First-principles data

anatase TiO2(101), initially without adsorbates, modified by swapping 2.6 O per square nanometre for 2 Cl apiece, reaction O(surface) + Cl2(g) → 2 Cl(surface) + 1/2 O2(g), 1.16 nm² cell by HSE06//r²SCAN+rVV10 (remark: not checked against measurements) => mean reaction energy between zero coverage and this coverage -0.04 eV
(111)-oriented bixbyite In2O3 with 0.6 oxygen atoms per nm² of its clean surface exchanged for bromine at 2 Br per O, reaction O(surface) + 2 HBr(g) → 2 Br(surface) + H2O(g), 1.78 nm² cell by r²SCAN+rVV10 (remark: not checked against measurements) => mean reaction energy between zero coverage and this coverage -3.65 eV
monolayer MoS2 with 11.5 × 10¹⁴ cm⁻² of its sulfur atoms replaced by oxygen, reaction S(surface) + H2O(g) → O(surface) + H2S(g), 1.40 nm² cell by RPBE//r²SCAN+rVV10 (remark: not checked against measurements) => mean reaction energy between zero coverage and this coverage 1.17 eV, avg. reaction energy, initial coverage 8.6 nm⁻², final coverage as stated 1.40 eV
HF/β-Si3N4(0001) (adsorbed amount 2.7 nm⁻², surface groups before adsorption: 6.0 F/nm² and 6.0 NH/nm²), reaction HF(g) → HF(surface, split or whole), 1.50 nm² cell by (RPA+rSE)@PBEsol//r²SCAN+rVV10 (remark: not checked against measurements; a rebuilt layer, which a real surface needn't reach) => mean reaction energy between zero coverage and this coverage -1.02 eV
initially bare NiAl(110), after adsorbing 8.7 H per nm², reaction 1/2 H2(g) → H(surface), 0.92 nm² cell by RPBE//r²SCAN+rVV10 (remark: r2SCAN+rVV10 missed its lab check) => mean reaction energy between zero coverage and this coverage -0.11 eV, avg. reaction energy, initial coverage 4.3 nm⁻², final coverage as stated -0.06 eV
fluorinated wurtzite ZnO(0001), with 5.6 bridging F per nm², after replacing 2.8 O per nm² by 2 F each, reaction O(surface) + F2(g) → 2 F(surface) + 1/2 O2(g), 1.08 nm² cell by HSE06//r²SCAN+rVV10 (remark: not checked against measurements; a rebuilt layer, which a real surface needn't reach; the polar slab has an unscreened field) => mean reaction energy between zero coverage and this coverage -4.78 eV
Cl/TiN(100) with 1.4 Cl atoms nm⁻² adsorbed on the originally clean surface, reaction HCl(g) → Cl(surface) + 1/2 H2(g), 0.71 nm² cell by RPBE//r²SCAN+rVV10 (remark: not checked against measurements) => mean reaction energy between zero coverage and this coverage -1.36 eV
Si0.5Ge0.5(100)-(2×1):H surface (one H on each dimer atom) with 6.5 O per nm² then adsorbed, reaction H2O(g) → O(surface) + H2(g), 1.23 nm² cell by HSE06//r²SCAN+rVV10 (remark: r2SCAN+rVV10 missed its lab check on metals; a rebuilt layer, which a real surface needn't reach; one random arrangement of the alloy) => mean reaction energy between zero coverage and this coverage -1.02 eV
4H-SiC(0001), with one OH on each top Si atom, after replacing 3.1 OH per nm² by Cl, reaction OH(surface) + 1/2 Cl2(g) → Cl(surface) + 1/2 O2(g) + 1/2 H2(g), 0.98 nm² cell by HSE06//r²SCAN+rVV10 (remark: r2SCAN+rVV10 missed its lab check on metals; on the hexagonally stacked one of this polytype's two terraces; the starting surface has a lower form) => mean reaction energy between zero coverage and this coverage 2.10 eV
initially bare (10-10) surface of AlN after replacing 3.2 N per nm² with 3 Cl each, reaction N(surface) + 3 HCl(g) → 3 Cl(surface) + NH3(g), 0.93 nm² cell by r²SCAN+rVV10 (remark: not checked against measurements) => mean reaction energy between zero coverage and this coverage -4.35 eV, avg. reaction energy, initial coverage 2.2 nm⁻², final coverage as stated -2.75 eV
nickel (110) surface, bare before adsorption, with 17.7 × 10¹⁴ H atoms/cm² adsorbed, reaction H(g) → H(surface), 0.68 nm² cell by RPBE//r²SCAN+rVV10 (remark: r2SCAN+rVV10 missed its lab check; its electronic state is in doubt) => mean reaction energy between zero coverage and this coverage -2.54 eV
initially bare NiSi(010), in the setting Pnma, whose b is the shortest axis, after adsorbing 3.5 H per nm², reaction H(g) → H(surface), 1.13 nm² cell by RPBE//r²SCAN+rVV10 (remark: not checked against measurements; the starting surface has a lower form) => mean reaction energy between zero coverage and this coverage -2.73 eV
initially bare bixbyite Y2O3(111), after adsorbing 3.1 HF per nm², reaction HF(g) → HF(surface, split or whole), 1.94 nm² cell by HSE06//r²SCAN+rVV10 (remark: not checked against measurements) => mean reaction energy between zero coverage and this coverage -2.38 eV, avg. reaction energy, initial coverage 1.5 nm⁻², final coverage as stated -2.05 eV
hydroxylated monoclinic HfO2(001), with 7.6 bridging OH per nm², after replacing 5.7 OH per nm² by Cl, reaction OH(surface) + HCl(g) → Cl(surface) + H2O(g), 1.05 nm² cell by r²SCAN+rVV10 (remark: not checked against measurements) => mean reaction energy between zero coverage and this coverage 0.08 eV, avg. reaction energy, initial coverage 3.8 nm⁻², final coverage as stated 0.20 eV
rearranged form of amorphous InGaZnO4 with OH, after replacing 6.9 OH per nm² by F, reaction OH(surface) + 1/2 F2(g) → F(surface) + 1/2 O2(g) + 1/2 H2(g), 1.16 nm² cell by rev-vdW-DF2//r²SCAN+rVV10 (remark: not checked against measurements; one patch of a glass that a learned potential made) => mean reaction energy between zero coverage and this coverage -0.39 eV
copper (111) surface, bare before adsorption, with 1.5 × 10¹⁴ Cl atoms/cm² adsorbed, reaction Cl(g) → Cl(surface), 0.66 nm² cell by RPBE//r²SCAN+rVV10 (remark: r2SCAN+rVV10 missed its lab check) => mean reaction energy between zero coverage and this coverage -2.75 eV